Simulation summary

According to harmonic transition-state theory on rev-vdW-DF2, the reaction Rh(CH2CHCHCH2)(Cp)* → Rh(cyclo[CCHCHCHCH])(CH2CHCHCH2)* + H* on Rh(111) (remark: this method missed its lab check on barriers; an adsorbate's ring lies on the surface, and has nearly left its metal) has a log10(k_1/s⁻¹), forward step, T = 200 °C of 8.0, a log10(k_1/s⁻¹), forward step, T = 300 °C of 8.8, a log10(k_1/s⁻¹), forward step, T = 400 °C of 9.4 and a log10 of the reverse rate constant in s⁻¹ at 300 °C, per site at unit coverages of 0.9.
At the harmonic transition-state theory on rev-vdW-DF2 level, N₂O(a) → NO(a) + N(a) on Ru(0001) precovered with 1.3 hexafluoroacetylacetonato ligands/nm² (1.59 nm² cell, hfac: hexafluoroacetylacetonate) (remark: this method missed its lab check on clean surfaces' barriers) shows a log10(k_1/s⁻¹), forward step, T = 200 °C of 12.1, a log10(k_1/s⁻¹), forward step, T = 300 °C of 12.3, a log10(k_1/s⁻¹), forward step, T = 400 °C of 12.4, a log10 of the reverse rate constant in s⁻¹ at 300 °C, per site at unit coverages of -8.0 and a log10 of the reactive sticking coefficient at 300 °C, neglecting site blocking by the layer of 0.0.
At the harmonic transition-state theory on r2SCAN+rVV10//rev-vdW-DF2 level, Zn(Me-amd)(C₂H₅) dissociation on Ni(111) (Zn(Me-amd)(C₂H₅)* → Zn(Me-amd)* + C₂H₅*) (Me-amd: N,N'-dimethylacetamidinate) (remark: the same calculation in rev-vdW-DF2 missed its lab check on barriers; only an estimate, as no saddle converged) shows a log10(k_1/s⁻¹), forward step, T = 200 °C of 5.9, a log10(k_1/s⁻¹), forward step, T = 300 °C of 7.1, a log10(k_1/s⁻¹), forward step, T = 400 °C of 7.9, a log10 of the reverse rate constant in s⁻¹ at 300 °C, per site at unit coverages of 7.5 and a log10 of the reactive sticking coefficient at 300 °C of 0.0.
According to harmonic transition-state theory on r2SCAN+rVV10//rev-vdW-DF2, the reaction IrCp(CO)2* → Ir(cyclo[CCHCHCHCH])(CO)2* + H* on Ir(211) precovered with 1.6 (Cp) per nm² (1.82 nm² surface supercell) (remark: the same calculation in rev-vdW-DF2 missed its lab check on clean surfaces' barriers; may be too fast, as any rise to the separated fragments isn't counted) has a log10(k_1/s⁻¹), forward step, T = 200 °C of 9.1, a log10(k_1/s⁻¹), forward step, T = 300 °C of 9.8, a log10(k_1/s⁻¹), forward step, T = 400 °C of 10.3 and a log10 of the reactive sticking coefficient at 300 °C, neglecting site blocking by the layer of 0.0.
At the harmonic transition-state theory on optB88-vdW//rev-vdW-DF2 level, the elementary step Hf(NH)F₃* + H* → Hf(NH)F₂* + HF* on Hf/N-terminated HfN(100) (remark: the same calculation in rev-vdW-DF2 missed its lab check on barriers; freeing the products takes more than this barrier; a much lower path may exist; no saddle, and the path may rise further; a reactant or product has no intact minimum) shows a lg(k_f/s⁻¹) at 200 °C, site-normalised, unit coverages of -21.3, a lg(k_f/s⁻¹) at 300 °C, site-normalised, unit coverages of -15.2 and a lg(k_f/s⁻¹) at 400 °C, site-normalised, unit coverages of -10.9.
At the harmonic transition-state theory on r2SCAN+rVV10//rev-vdW-DF2 level, the reaction ZrBr* + H* → Zr* + HBr* on Al-terminated D023-ZrAl3(110) (remark: the same calculation in rev-vdW-DF2 missed its lab check on barriers; a lower minimum lies just before the saddle) shows a lg(k_f/s⁻¹) at 200 °C, site-normalised, unit coverages of -16.0, a lg(k_f/s⁻¹) at 300 °C, site-normalised, unit coverages of -10.9 and a lg(k_f/s⁻¹) at 400 °C, site-normalised, unit coverages of -7.2.
At the harmonic transition-state theory on optB88-vdW//rev-vdW-DF2 level, the reaction H2O* → OH* + H* on Mo(110) precovered with 2.3 (EtCp) per nm² (1.75 nm² cell) (remark: the same calculation in rev-vdW-DF2 missed its lab check on clean surfaces' barriers) shows a log10(k_1/s⁻¹), forward step, T = 200 °C of 11.7, a log10(k_1/s⁻¹), forward step, T = 300 °C of 11.9, a log10(k_1/s⁻¹), forward step, T = 400 °C of 12.1 and a log10 of the reverse rate constant in s⁻¹ at 300 °C, per site at unit coverages of -2.1.
At the harmonic transition-state theory on r2SCAN+rVV10//rev-vdW-DF2 level, the reaction Ru(OH)* + H* → Ru* + H2O* on Al/Ru-terminated RuAl(110) (remark: the same calculation in rev-vdW-DF2 missed its lab check on barriers; the saddle is only one stage's, and another may be higher; DFT didn't follow the whole path; the slab's lower magnetic state isn't used) shows a lg(k_f/s⁻¹) at 200 °C, site-normalised, unit coverages of -3.8, a lg(k_f/s⁻¹) at 300 °C, site-normalised, unit coverages of -1.0, a lg(k_f/s⁻¹) at 400 °C, site-normalised, unit coverages of 0.9 and a log10 of the reverse rate constant in s⁻¹ at 300 °C, per site at unit coverages of 9.1.